DFT results

HSEsol predicts that Sn on the Hf site in monoclinic hafnia (lowest-energy structure taken separately for each charge) (remark: not checked against measurements) has a lowest principal value of the elastic dipole (positive if it expands the crystal) (charge -2, Fermi level at the valence band top) of 16.7 eV, a middle principal value of the elastic dipole (positive if it expands the crystal) (charge -2, Fermi level at the valence band top) of 17.8 eV and a highest principal value of the elastic dipole (positive if it expands the crystal) (charge -2, Fermi level at the valence band top) of 27.1 eV.
ωB97M-V//ωB97X-D3(BJ) predicts that the gas-phase dissociation Ir(hfac)(CO) → Ir(hfac) + CO (hfac: hexafluoroacetylacetonato) (remark: not checked against measurements) has a bond dissociation energy at 0 K of 2.80 eV.
r2SCAN+rVV10 predicts that the reaction N-H* + SiMe3(NMe2) → N-SiMe3* + HNMe2 (SiMe3(NMe2) = (dimethylamino)trimethylsilane) on NH<sub>2</sub>-terminated α-cristobalite SiO<sub>2</sub>(101) (4.9 NH<sub>2</sub>/nm²) (1.63 nm² surface unit cell) (remark: the slab has a lower form; the surface is metastable, as it has a lower form) has a Bader charge of the reacting H atom at the transition state of 0.51 e and a Bader charge of the reacting Si atom at the transition state of 2.95 e.
scalar-relativistic ωB97M-V gives a free pair of neutral boron and lutetium atoms (lowest-energy state found, with respect to the isolated atoms) (remark: not checked against measurements) an interaction energy (0.15 Å apart) of 10521.4 eV, an interaction energy (0.2 Å apart) of 5797.8 eV, an interaction energy (0.25 Å apart) of 3508.2 eV, an interaction energy (0.3 Å apart) of 2279.3 eV, an interaction energy (0.35 Å apart) of 1545.6 eV and an interaction energy (0.4 Å apart) of 1073.9 eV.
DFT-r2SCAN predicts that Ir on Si's site in diamond cubic Si (space group Fd-3m) (neutral, 1 unpaired electron) (remark: rough, as its electronic state depends on the k-points) has an on-site force constant of Ir (softest direction) of 17.4 eV/Å², an on-site force constant of Ir (intermediate direction) of 17.4 eV/Å² and an on-site force constant of Ir (stiffest direction) of 19.9 eV/Å².
DFT-r2SCAN predicts that Al on Ti's site in a stack of amorphous HfO<sub>2</sub> between Ti<sub>3</sub>AlC(001) electrodes (electrode surface layer at interface 1, site coordination 4 Al + 1 C + 1 O, 7.2×10¹³/cm²) (remark: one site in one model) has a length of the Al atom's shortest bond, to O of 1.87 Å and a Bader charge of the Al atom of 1.44 e.
DFT-r2SCAN gives a Si dangling bond (backed by three Si, a centre of the Pb family) near the interface of SiO<sub>2</sub> layer on Si(001) (0.9 Å into the Si from interface 1, total charge +1, reaction: Si-H + H on an anion → bare Si + H2) (remark: one path at one site in one model; the H2 is bound to the site; may include a change elsewhere in the stack; the same calculation in HSE06 missed its lab check) a reverse barrier of 0.40 eV.
DFT-HSE06 gives F on the O site complexed with a Ga vacancy defect in monoclinic gallium(III) oxide (charge -1, spin 1/2, on the Ga site with 4 O at a mean 1.84 Å and the O site with 3 Ga at a mean 1.91 Å, about Cs symmetry, nucleus: Ga with 4 O at 1.82 to 1.86 Å, 4.28 Å from the atom with the most spin) (remark: the isotropic part lacks core polarization) a principal ⁶⁹Ga hyperfine value (smallest in size) of -3.21 MHz, a principal ⁶⁹Ga hyperfine value (middle in size) of -4.42 MHz and a principal ⁶⁹Ga hyperfine value (largest in size) of -4.44 MHz.
HSE06-D3(BJ)//r2SCAN+rVV10 gives (benzene)(1,3-cyclohexadiene)ruthenium adsorbed on a full inhibitor layer of acetylacetone (enol) (bound by Hacac + NH2* → C5H7O2* + NH3; 3.4 per nm²) on amorphous Si<sub>3</sub>N<sub>4</sub> with 4.3×10¹⁴ cm⁻² NH<sub>2</sub> and 4.3×10¹⁴ cm⁻² NH (1.16 nm² surface unit cell) (remark: not checked against measurements; one patch of a glass that a learned potential made; the slab has a lower form) a molecular adsorption energy (negative if bound) of -0.65 eV.
transition-state theory on r2SCAN-D4//PBE0-D3(BJ) predicts that the gas-phase reaction SiMe2(NMe2)2 + NH3 → SiMe(NH2)(NMe2)2 + CH4 (remark: not checked against measurements; the barrier from the reactants' complex may be much higher) has a log10 of the rate per molecule in s⁻¹ under 100 Pa of the co-reactant (200 °C) of -21.1, a log10 of the rate per molecule in s⁻¹ under 100 Pa of the co-reactant (300 °C) of -17.0 and a log10 of the rate per molecule in s⁻¹ under 100 Pa of the co-reactant (400 °C) of -14.1.
DFT-r2SCAN gives an O atom (bonded to 4 In; 3.56 Å from the defect) at an O vacancy (charge +2; the missing O was bonded to 3 In; nearest metals In at 2.2 Å, In at 2.3 Å, In at 2.3 Å, In at 3.6 Å and In at 3.6 Å) in non-crystalline In-Ga oxide of metal composition In:Ga = 3:1 (remark: such values missed their lab check; a learned potential made the glass) a quadrupole coupling C_Q of ¹⁷O of -2.71 MHz and a field-gradient asymmetry η of 0.31.
scalar-relativistic Hartree-Fock gives a free pair of neutral krypton and barium atoms (lowest-energy state found, with respect to the isolated atoms) (remark: not checked against measurements) an interaction energy (0.35 Å apart) of 7894.0 eV, an interaction energy (0.4 Å apart) of 5414.6 eV, an interaction energy (0.45 Å apart) of 3854.0 eV, an interaction energy (0.5 Å apart) of 2849.6 eV, an interaction energy (0.6 Å apart) of 1663.8 eV and an interaction energy (0.7 Å apart) of 1000.5 eV.
DFT-r2SCAN predicts that a free-standing 1.16 nm diameter [110] nanowire of Al3Sc (space group Pm-3m) (36 atoms per repeat, as Al27Sc9) (remark: this method missed its lab check on elements' work functions) has a work function of 3.96 eV.
transition-state theory on HSE06-D3(BJ)//r2SCAN+rVV10 gives the reaction H* + H* → H2(g) (recombinative desorption) with one atom from each of two neighbouring top atoms that aren't dimerised (GeH-H and GeH-H) on H-covered Ge(001)-2×1, strained by −1.5% in its plane (surface cell area 2.48 nm²) (remark: r2SCAN+rVV10 missed its lab check on barriers; a lower path may exist) a log10 of the rate constant of crossing the barrier in s⁻¹ (300 °C) of -3.0, a log10 of the rate constant of crossing the barrier in s⁻¹ (400 °C) of -0.2 and a log10 of the rate constant of crossing the barrier in s⁻¹ (500 °C) of 1.9.
DFT-r2SCAN gives V_O near the m-HfO<sub>2</sub>(001)/a-SiO<sub>2</sub> interface (1.5 Å into the monoclinic HfO2 from interface 1, total charge 0, reaction: the O vacancy + H2 → 2 H on its cations) (remark: one path at one site in one model; the H2 is bound to the site; a doubtful saddle; no saddle lies above both ends; not checked against measurements) a reverse barrier of 1.38 eV.
DFT-r2SCAN gives an In atom (neighbours O at 2.08, 2.10, 2.14, 2.20 and 2.25 Å; nearest metal Zn at 3.11 Å; 5.16 Å from the defect) at an O vacancy (charge +1; the missing O was bonded to 2 In and 2 Zn; nearest metals In at 1.7 Å, Zn at 2.2 Å, Zn at 2.5 Å, In at 2.6 Å and Zn at 2.9 Å) in amorphous In-Zn oxide (In:Zn = 1:2) (remark: a learned potential made the glass; it may ionize in a larger cell; this form is never the stable one in HSE06) a net s spin on the atom (in its PAW sphere) of 0.001 electrons, a net p spin on the atom (in its PAW sphere) of 0.000 electrons and a net d spin on the atom (in its PAW sphere) of 0.000 electrons.
r2SCAN-D4//ωB97X-D3(BJ) predicts that the appearance of H⁺ from gaseous WH<sub>2</sub>F<sub>4</sub> under electron impact (co-products: WHF<sub>4</sub> + 2 e⁻) (remark: not checked against measurements) has a thermochemical threshold energy at 0 K of 15.86 eV.
PBEsol on r2SCAN+rVV10 geometries gives the 8-formula-unit anatase TiO<sub>2</sub> supercell with 1 Sn substituted for Ti ((101) film at -2% biaxial strain, space group Cm, the ideal anatase cell's axes) (remark: not checked against measurements) a mean Born effective charge of O along a of -2.98 e, a mean Born effective charge of O along b of -3.15 e and a mean Born effective charge of O along c of -2.68 e.
ωB97M-V/SMD//B3LYP-D4 predicts that the intermediate in the aqueous cleavage of the Si-O bond of SiH3-OSiH3 (a cluster model of hydrogen silsesquioxane) by HF2⁻ (3 further explicit waters, etchant at 1 mol/L, associative path; at this point: adduct) has a Si-O Wiberg bond order (bond to the leaving group) of 0.49, an intrinsic atomic orbital charge on the central Si of 1.03 e, an intrinsic atomic orbital charge on the leaving O of -1.03 e and a Si-F Wiberg bond order (new bond) of 0.37.
ωB97M-V without VV10//ωB97X-D3(BJ) gives gaseous BCl2(OtBu) (name: (tert-butoxy)dichloroborane) a dipole moment of 3.07 D.
r2SCAN+rVV10 gives lithium- and silicon-codoped wurtzite GaN, with 12.5% and 25% of cation sites occupied, respectively (0 GPa, Ga<sub>30</sub>Si<sub>12</sub>Li<sub>6</sub>N<sub>48</sub> quasirandom supercell, single configuration) a volume per cation site of 21.29 Å³, a c/a ratio of 1.627 and a mean internal parameter u of 0.3768.
r2SCAN-D4//ωB97X-D3(BJ) gives the appearance of H⁺ from gaseous SiH<sub>2</sub>(C<sub>2</sub>H<sub>4</sub>) under electron impact (co-products: SiH(C<sub>2</sub>H<sub>4</sub>) + 2 e⁻) (remark: not checked against measurements) a thermochemical threshold energy at 0 K of 17.33 eV.
r2SCAN + Boltzmann transport with a constant relaxation time predicts that hexagonal Zr<sub>5</sub>Pb<sub>3</sub> (space group P6<sub>3</sub>/mcm) (at the r2SCAN equilibrium geometry) (remark: this method missed its lab check on Hall coefficients for a constant mean free path; a component's sign depends on the scattering that is assumed) has an ordinary weak-field Hall coefficient at 295 K (negative if electron-like) (field along a) of 0.470 ×10⁻¹⁰ m³/C, an ordinary weak-field Hall coefficient at 295 K (negative if electron-like) (field along c) of 13.8 ×10⁻¹⁰ m³/C and an ordinary weak-field Hall coefficient at 295 K (negative if electron-like) (averaged over directions) of 4.92 ×10⁻¹⁰ m³/C.
ωB97M-V/SMD//B3LYP-D4 gives the first transition state in the aqueous cleavage of the Si-O bond of Si(OSiH3)2(OH)-OSiH3 (a cluster model of SiO2) by HF with acetic acid (3 further explicit waters, etchant at 1 mol/L, its parts already together, associative path; at this point: Si-F forms and H transfer) a Si-O Wiberg bond order (bond to the leaving group) of 0.62, an intrinsic atomic orbital charge on the central Si of 1.90 e, an intrinsic atomic orbital charge on the leaving O of -1.01 e and a Si-F Wiberg bond order (forming bond) of 0.20.